* HCOOH* → HCOO* + H* on ethylbenzene-precovered Ru(10-15) (1.8 molecules/nm²), 1.69 nm² cell, PhEt: ethylbenzene: optB88-vdW//rev-vdW-DF2 (remark: not checked against measurements; an adsorbed state may be short-lived) reaction energy relative to isolated adsorbed species, without coadsorbate interactions -1.57 eV
* surface reaction Si(CH3)3(OC(CH3)(CHC(CH3)(O)))(ads) → Si(CH3)2(OC(CH3)(CHC(CH3)(O)))(ads) + CH3(ads) on Cu(111): rev-vdW-DF2 (remark: not checked against measurements) reaction energy relative to isolated adsorbed species, without coadsorbate interactions 0.60 eV
* amorphous Ta2O5 network, reaction Ta-O + HCl → Ta-Cl + H-O of one molecule with one Ta-O bond, attack on Ta bonded to 5 O, cleaving one 1.92 Å bond to O that bridges 2 Ta at 132°, site chosen for low product energy: rev-vdW-DF2 on r2SCAN+rVV10 geometries (remark: the same calculation in r2SCAN+rVV10 missed its lab check on reaction energies; a learned potential made the glass; other bonds change too; the search is unsure in glasses with a metal; the molecule splits at another bond first; the attacked bond doesn't fully break) product-state energy with the free molecule plus empty glass as the zero of energy (negative = more stable) -0.81 eV
* reaction H2* → 2 H* on Al/Ni-terminated NiAl(110) precovered with 4.3 N(CH3)2 per nm², lateral cell area: 0.94 nm²: optB88-vdW//rev-vdW-DF2 (remark: not checked against measurements) reaction energy relative to isolated adsorbed species, without coadsorbate interactions -0.64 eV
* Si3N4 (amorphous, surface NH2: 4.3 nm⁻², surface NH: 4.3 nm⁻²), etch step (*N)SiF3 + HCl(g) → *NH + SiClF3(g) (HCl breaking the last Si-N back bond; once the site has reacted with 2 HF), at the Si atom initially coordinated to three F at 1.57, 1.58 and 1.59 Å and one N at 1.68 Å, breaking the 1.68 Å bond, 1.16 nm² supercell: RPBE//r2SCAN+rVV10 (remark: not checked against measurements; its edge-sharing tetrahedra may be unusually reactive; one patch of a glass that a learned potential made; one site of one small amorphous model; the reference surface relaxed to a lower form; the surface is metastable, as it has a lower form) E(separated products) − E(separated reactants) -0.61 eV, reaction energy from separated reactants to adsorbed products -0.21 eV
* SiHCl* dissociation to SiH* and Cl* on C54-phase TiSi2(131) with mixed Si/Ti termination (indexed with a < b < c): RPBE//rev-vdW-DF2 (remark: not checked against measurements) reaction energy relative to isolated adsorbed species, without coadsorbate interactions -0.66 eV
* dissociation of adsorbed SiClF2 into adsorbed SiClF and adsorbed F on the Si-terminated (021) surface of ZrSi2 (c < a < b setting): r2SCAN+rVV10//rev-vdW-DF2 (remark: not checked against measurements) reaction energy relative to isolated adsorbed species, without coadsorbate interactions -0.10 eV
* hydroxylated bixbyite In2O3(111) surface with a bridging OH density of 3.4 nm⁻², reaction O-InMe2* + O → O-InOMe* + Me (ligand's substitution by a radical; following O-H* + InMe3 → O-InMe2* + CH4; the grafted In is bonded to one O and one OH of the surface), lateral cell area of 1.78 nm²: rev-vdW-DF2//r2SCAN+rVV10 (remark: not checked against measurements) energy of reaction between isolated reactants and isolated products -0.60 eV, reaction energy from separated reactants to adsorbed products, before desorption -0.94 eV, energy cost of desorbing the gaseous product from the surface 0.34 eV
* the reaction AlBr2Cl* → AlBr2* + Cl* on Al-terminated D023-ZrAl3(110): RPBE//rev-vdW-DF2 (remark: this method puts whole depositions too far uphill) reaction energy relative to isolated adsorbed species, without coadsorbate interactions -0.15 eV
* TaF* → Ta* + F* on TaSi2(10-12), Si termination, SiCl precoverage 2.6 nm⁻², lateral cell area: 1.53 nm²: rev-vdW-DF2 (remark: this method puts whole depositions too far uphill) reaction energy relative to isolated adsorbed species, without coadsorbate interactions 1.40 eV
* slab of Ge(111) whose top-layer atoms are each capped with one H, etch step (*Ge)3GeF + HF(g) + NH3(g) → (*Ge)2GeF2 + *GeH + NH3(g) (HF breaking the Ge-Ge back bond, with NH3 as the proton's relay), 1.25 nm² slab model: r2SCAN+rVV10 (remark: not checked against measurements) E(separated products) − E(separated reactants) 0.24 eV
* (111) surface of nickel carrying 1.2 Cl per nm² on the terrace, etch step *NiCl + *Cl → NiCl2(g) (the Ni is an adatom, and takes Cl from the terrace), A = 0.83 nm² per surface cell: rev-vdW-DF2//r2SCAN+rVV10 (remark: not checked against measurements) reaction energy with the adsorbed products as the final state -0.15 eV
* elementary step CHCN* → CH* + CN* over (Ni,Si)-terminated NiSi(010) indexed with b < a < c: rev-vdW-DF2 (remark: not checked against measurements) reaction energy relative to isolated adsorbed species, without coadsorbate interactions -0.18 eV
* amorphous GeS2 network, reaction S-S + CH3OH → S-OCH3 + H-S of one molecule with one S-S bond, d(S–S) = 2.06 Å, site selected for a low-lying TS, attacked S (1 S + 1 Ge), leaving S (1 S + 1 Ge, at 93° to the bond): r2SCAN+rVV10 (remark: this method missed its lab check on reaction energies; a learned potential made the glass) product-state energy with the free molecule plus empty glass as the zero of energy (negative = more stable) 0.69 eV
* reaction Cu(CF3C(O)CC(CF3)O)(hfac)* → Cu(hfac)* + CF3C(O)CC(CF3)O* on Al/Cu-terminated η2-CuAl(001) (axes b < c < a), hfac: hexafluoroacetylacetonate: r2SCAN+rVV10//rev-vdW-DF2 (remark: this method puts whole depositions too far uphill) reaction energy relative to isolated adsorbed species, without coadsorbate interactions -0.52 eV
* CH3CHC* → CH2CHC* + H* on Pt(111): optB88-vdW//rev-vdW-DF2 (remark: not checked against measurements) reaction energy relative to isolated adsorbed species, without coadsorbate interactions 0.25 eV
* the reaction CHNH* → CH* + NH* on Sc/Si-terminated ScSi(010) (axes c < a < b): rev-vdW-DF2 (remark: not checked against measurements) reaction energy relative to isolated adsorbed species, without coadsorbate interactions -0.13 eV
* decomposition of adsorbed Cu(CH3CH(CH2)CH3) to Cu* plus CH3CH(CH2)CH3* on the θ-CuAl2(101) surface terminated by Al and Cu: RPBE//rev-vdW-DF2 (remark: this method puts whole depositions too far uphill; a bond is so stretched that an adsorbate may be little more than its pieces) reaction energy relative to isolated adsorbed species, without coadsorbate interactions -0.43 eV
* hydroxylated α-Al2O3(0001) with 15.3 bridging OH per nm², reaction O-H* + Sn(tBu)(NMe2)3 → O-Sn(tBu)(NMe2)2* + HNMe2 (first ligand exchange), lateral cell size 1.37 nm²: RPBE//r2SCAN+rVV10 (remark: not checked against measurements; other bonds change too) E(separated products) − E(separated reactants) 0.54 eV
* amorphous Al2SiO5, reaction Al-O + H2 → Al-H + H-O of one molecule with one Al-O bond, mean over 3 typical bonds: r2SCAN on r2SCAN+rVV10 geometries (remark: the same calculation in r2SCAN+rVV10 missed its lab check on reaction energies; a learned potential made the glass; the search is unsure in glasses with a metal; many such bonds gave no path; at some sites the attacked bond doesn't fully break) product-state energy with the free molecule plus empty glass as the zero of energy (negative = more stable) 2.29 eV
* H-free a-SiO_xC_y with 9 at.% C (cell composition Si42C10O64), reaction Si-O + CH3OH → Si-OCH3 + H-O of one molecule with one Si-O bond, one scissile bond of 1.67 Å selected for a low-lying transition state, with 4 O around the target Si and 2 Si around the leaving O, whose other bond is at 133° to it: rev-vdW-DF2 on r2SCAN+rVV10 geometries (remark: the same calculation in r2SCAN+rVV10 missed its lab check on reaction energies; the glass is a bond-switching model) product-state energy with the free molecule plus empty glass as the zero of energy (negative = more stable) -1.34 eV
* α-cristobalite SiO2(101) with 4.9 single silanols per nm², reaction O-Al(NMe2)2* + H2O → O-Al(NMe2)(OH)* + HNMe2 (co-reactant's ligand exchange; following O-H* + Al(NMe2)3 → O-Al(NMe2)2* + HNMe2; the grafted Al is bonded to one O and one OH of the surface), 1.63 nm² cell: HSE06-D3(BJ)//r2SCAN+rVV10 with a ωB97M-V cluster correction (remark: not checked against measurements; other bonds change too) E(separated products) − E(separated reactants) -2.27 eV
* elementary step CO2* → CO* + O* on RuSi(110) (CsCl structure, Ru/Si termination) precovered with 12.3 O nm⁻², lateral cell area: 0.97 nm²: optB88-vdW//rev-vdW-DF2 (remark: not checked against measurements; the surface itself rearranges; the layer rearranges into a lower form than its reference; the layer rearranges into a higher form than its reference, and a lower one may exist; the layer has a lower arrangement that the search missed; the search may have missed a lower arrangement of the layer; may include a further rebuilding of the surface) reaction energy relative to isolated adsorbed species, without coadsorbate interactions -0.43 eV
* Langmuir–Hinshelwood step AlF(a) + H(a) → Al(a) + HF(a) on the (100) face of Rh: RPBE//rev-vdW-DF2 (remark: this method puts whole depositions too far uphill) reaction energy relative to isolated adsorbed species, without coadsorbate interactions 2.07 eV
* CHCHCCHO* → CHCHCCO* + H* on Ir(100): RPBE//rev-vdW-DF2 (remark: not checked against measurements) reaction energy relative to isolated adsorbed species, without coadsorbate interactions -0.14 eV
* the reaction CH2CH* → CH2C* + H* on Si/Ti-terminated Ti5Si3(0001): optB88-vdW//rev-vdW-DF2 (remark: not checked against measurements; the program warned about an electronic state; an adsorbed atom has sunk below the surface) reaction energy relative to isolated adsorbed species, without coadsorbate interactions -0.91 eV
* the reaction SiHBr2* → SiHBr* + Br* on Si-terminated Mo5Si3(110): r2SCAN+rVV10//rev-vdW-DF2 (remark: not checked against measurements) reaction energy relative to isolated adsorbed species, without coadsorbate interactions -0.37 eV
* amorphous Hf2Si2O5N2 network, reaction Hf-O + NH3 → Hf-NH2 + H-O of one molecule with one Hf-O bond, mean value for 3 representative bonds: PBE0-D3(BJ) on r2SCAN+rVV10 geometries (remark: the same calculation in r2SCAN+rVV10 missed its lab check on reaction energies; a learned potential made the glass; the search is unsure in glasses with a metal; at some sites the attacked bond doesn't fully break) product-state energy with the free molecule plus empty glass as the zero of energy (negative = more stable) 1.07 eV
* amorphous GeSe network, reaction Ge-Ge + HF → Ge-F + H-Ge of one molecule with one Ge-Ge bond, lowest located in a site search for this bond type: rev-vdW-DF2 on r2SCAN+rVV10 geometries (remark: the same calculation in r2SCAN+rVV10 missed its lab check on reaction energies; a learned potential made the glass) product-state energy with the free molecule plus empty glass as the zero of energy (negative = more stable) -0.20 eV
* decomposition of adsorbed HCl to Cl and H adatoms on Si-terminated tetragonal-phase WSi2(112) already carrying 7.2 N adatoms per square nanometer, lateral cell area: 1.24 nm²: rev-vdW-DF2 (remark: not checked against measurements; the surface itself rearranges; an adsorbed state may be short-lived) reaction energy relative to isolated adsorbed species, without coadsorbate interactions -1.81 eV
* dissociation of adsorbed Hf(NH)F into adsorbed Hf(NH) and F on the Hf/N-terminated HfN(100) surface: optB88-vdW//rev-vdW-DF2 (remark: this method puts whole depositions too far uphill) reaction energy relative to isolated adsorbed species, without coadsorbate interactions 0.78 eV
* reaction AlH2(EtCp)* → AlH2* + (EtCp)* on Al/Ru-terminated RuAl(110): rev-vdW-DF2 (remark: this method puts whole depositions too far uphill; an adsorbate's ring lies on the surface, and has nearly left its metal) reaction energy relative to isolated adsorbed species, without coadsorbate interactions 0.09 eV